When SrHgPb [#194] is calculated with DFT (r2SCAN), the hyperbolic bandwidth is 0.00 eV, the C* is 8, the L* colour parameter is 82, the a* value is 2, the b* color value (+ yellow, − blue) is 8 and the minimum ħω_p over polarizations is 1.16 eV.
When LaGaSi [#109] is calculated with DFT (PBEsol), the electron-phonon resistivity at 300 K is 52.6 micro-ohm cm.